Fe6ZnInN2 (Fm-3m) was studied in DFT-PBEsol, where its net spin moment equals 0.96 μ_B/atom.

A (11-20) slab of La3C2 (R-3m) was studied in r2SCAN+D4, where its surface energy γ equals 1.03 J/m2.

Ba24Sr11TiO36 (P1) was studied in DFT-r2SCAN, where its shear modulus μ equals 39 GPa and its E-modulus equals 100 GPa.

ordered Mg0.4375Cd0.5Zn0.0625Te0.5Se0.5 (P1) was studied in HSEsol, where its computed energy gap equals 1.66 eV.

Within the study of adsorption in HSE06 (starting from r2SCAN's structures), a (110) slab of cementite-type Pd3P is found to have a hybrid-DFT (HSE06) adsorption energy for *O of 0.57 eV.

A (221) slab of Y3GaC (Pm-3m) was studied in DFT-r2SCAN, where its surface energy γ equals 1.46 J/m2.

Sc2Cu2In (P4/mbm) was studied in DFT-r2SCAN, where its ρ equals 6.16 g cm⁻³, its formation energy with respect to competing phases equals -36 meV per atom, its cohesive energy (E_coh) equals 4.07 eV atom⁻¹ and its electronic DOS g(EF) equals 0.69 per eV per atom.

A (001) slab of Ti5Cu3 (P4/mmm) was studied in RPBE, where its Ead of H using RPBE equals -0.57 eV.